{"formula": "Cd₃Zn₂Se₂Te₃", "sg": "No. 160", "xc": "WC", "computed minimum direct energy gap [eV]": 0.343}
{"formula": "Al₂Ga₂P₃As", "sg": "No. 156", "xc": "PBEsol", "computed minimum direct energy gap [eV]": 1.321}
{"formula": "CS₂", "sg": "No. 136", "case": "at 4 GPa", "xc": "HSE06+D3", "computed minimum direct energy gap [eV]": 3.260}
{"formula": "Al4As3Sb", "sg": "P-4m2", "xc": "HSE06", "computed minimum direct energy gap [eV]": 1.674}
{"formula": "YScTa₂O₈", "sg": "No. 82", "xc": "r²SCAN", "computed minimum direct energy gap [eV]": 4.606}
{"formula": "C₁₀H₆O₆", "sg": "No. 15", "case": "at 6 GPa", "xc": "SOGGA11", "computed minimum direct energy gap [eV]": 2.123}
{"formula": "PdTeO3", "sg": "P21/m", "xc": "evGW0@PBEsol", "computed minimum direct energy gap [eV]": 1.938, "optical transition energy (median) [eV]": 6.479}
{"formula": "In₄Ga₂AlP₇", "sg": "No. 160", "case": "+1% uniaxial strain along [1-100], other dimensions held", "xc": "WC", "computed minimum direct energy gap [eV]": 0.677}
{"formula": "C14H24Si2", "sg": "C2/m", "case": "at 1.5 GPa", "xc": "HSE06+D3", "computed minimum direct energy gap [eV]": 5.645, "orientationally averaged effective hole mass (harmonic average) [m_e]": 2.341}
{"formula": "Mg₂Cd₅Se₂Te₅", "sg": "No. 160", "xc": "HSE06", "computed minimum direct energy gap [eV]": 1.334}
{"formula": "CuInSnTeSe3", "sg": "P1", "xc": "TPSSh", "computed minimum direct energy gap [eV]": 1.011}
{"formula": "defect chalcopyrite HgGa₂Te₄", "xc": "PBE0@PBE", "computed minimum direct energy gap [eV]": 1.973}